| crystal | space group | case | theory | remark | energy of substitution [eV] |
|---|---|---|---|---|---|
| Ti<sub>3</sub>Hf<sub>2</sub>CN<sub>4</sub> | I4mm | P dopant on a N site (site 2 of 4), on 1 of 20 sublattice sites | r2SCAN+D3(BJ) | - | 4.52 |
| BaIrO3 | C2/c | Bi substituting for Ba (10-fold site), 1 in 6 | PBEsol | - | 4.32 |
| MoNb<sub>2</sub>Ta<sub>5</sub>C<sub>8</sub> | C2/m | W dopant on a Nb site, on 1 of 4 sublattice sites | GAM | doubtful: it includes the strain energy of another functional's geometry | 1.58 |
| SnGe<sub>2</sub> | Pmm2 | In dopant on a Sn site (site 2 of 4), on 1 of 8 sublattice sites | HSE06 | doubtful: it includes the strain energy of another functional's geometry | 0.16 |
| Yb3InC | Pm-3m | Mg substituting for In, 1 in 8 | PBEsol | - | 1.05 |
| Pb2ZrTiO6 | R3m | Ta substituting for Ti, 1 in 4 | r2SCAN | - | 1.29 |
| titanium monosulfide (TiS) | P6<sub>3</sub>/mmc | In dopant on a Ti site, on 1 of 18 sublattice sites | r2SCAN+SOC | - | 4.20 |
| AgMgSr<sub>2</sub> | Fm-3m | Cd dopant on a Mg site, on 1 of 8 sublattice sites | TM | doubtful: it includes the strain energy of another functional's geometry | -0.50 |
| Pb4Sn3S5Se2 | Cm | In substituting for Sn (site 1 of 3), 1 in 9 | HSE06 | doubtful: it includes the strain energy of another functional's geometry | 0.03 |
| Fe<sub>2</sub>MoV<sub>5</sub> | I4/mmm | W dopant on a Mo site, on 1 of 4 sublattice sites | HSE06 | - | 0.26 |
| ZnCd<sub>7</sub>SeTe<sub>7</sub> | Cm | P dopant on a Te site (site 3 of 7), on 1 of 21 sublattice sites | HSE06 | doubtful: it includes the strain energy of another functional's geometry | 2.08 |
| Sn<sub>3</sub>As<sub>2</sub>Se<sub>6</sub> | P-3 | Ag dopant on a Sn site (6-fold site), on 1 of 9 sublattice sites | r2SCAN | - | 0.34 |
| Sn3Si5 | I-42m | Bi substituting for Sn (site 2 of 2), 1 in 15 | r2SCAN+SOC | doubtful | 1.27 |
| Zn<sub>2</sub>Sr | P6<sub>3</sub>/mmc | Mg dopant on a Zn site (6-fold site), on 1 of 24 sublattice sites | PBEsol | - | 0.39 |
| Sn<sub>3</sub>ZnAg<sub>4</sub>Sr<sub>2</sub> | C222 | La dopant on a Sr site, on 1 of 6 sublattice sites | PBEsol | - | -0.40 |
| Zn<sub>2</sub>AgPd | Fm-3m | Cu dopant on a Pd site, on 1 of 8 sublattice sites | PET-MAD-S 1.6 (machine-learned potential) | - | 1.10 |
| C14 Laves phase Cd<sub>2</sub>Ca | - | Na dopant on a Ca site, on 1 of 12 sublattice sites | r2SCAN | - | 0.67 |
| Zn<sub>3</sub>Ti<sub>3</sub>N | Fd-3m | Mn dopant on a Ti site, on 1 of 12 sublattice sites | GAM | doubtful: it includes the strain energy of another functional's geometry | 1.13 |
| Sc<sub>3</sub>P | Pnma | Mg dopant on a Sc site (3-fold site), on 1 of 24 sublattice sites | PBEsol | - | 0.64 |
| Mo<sub>2</sub>Nb<sub>2</sub>S<sub>7</sub>Se | P3m1 | Cl dopant on a S site (site 1 of 7), on 1 of 21 sublattice sites | BEEF-vdW | doubtful: it includes the strain energy of another functional's geometry | -0.70 |
| TaTl<sub>3</sub>S<sub>4</sub> | I-43m | Hg dopant on a Tl site, on 1 of 12 sublattice sites | PBEsol | - | 1.42 |
| Al<sub>2</sub>BiLaO<sub>6</sub> | R3 | Sn dopant on a Bi site, on 1 of 4 sublattice sites | HSE06 | doubtful: it includes the strain energy of another functional's geometry | 0.70 |
| As<sub>2</sub>SSe<sub>2</sub> | C2/m | Si dopant on an As site (6-fold site), on 1 of 12 sublattice sites | r2SCAN+D4 | - | -0.37 |
| InZr<sub>5</sub> | P-62m | Hf dopant on a Zr site (next to 2 In and 10 Zr), on 1 of 30 sublattice sites | HSE06 | - | 0.07 |